Calculated properties

GeSi (P-6m2) ([0001], [11-20] shear strain component = +1.2%) was studied in HSE06, where its computed band gap equals 0.97 eV. When Si0.5Ge0.5 (alloy, amorphous) is measured, the optical gap is 1.45 eV (film, hydrogenated a-Si,Ge:H, about 50 at.% Ge, glow discharge, Tauc plot).
MnIr2 (Cmmm) (+2.4% uniaxial strain along [010]) was studied in HSE06, where its computed band gap equals 0.00 eV.